With HSE06, we obtain for Ti6PdPt (Pm-3) a volume of 15.8 Å³/atom.

Calculations on TiNbAl₆ (C2/m, no. 12) with AM05 yield a volume of 15.6 Å³/atom.